Computed values

Pb4SnSe3TeS [Pm] by hybrid DFT (HSE06) (remark: doubtful: it includes the strain energy of another functional's geometry) => energy of mixing from Pb4SnSe3Te2 and Pb4SnSe3S2 in the R3m structure 17.92 meV/atom
Pb8Sn2Se6TeS3 [Pm] by hybrid DFT (HSE06) (remark: doubtful: it includes the strain energy of another functional's geometry) => energy of mixing from Pb4SnSe3Te2 and Pb4SnSe3S2 in the R3m structure 8.755 meV/atom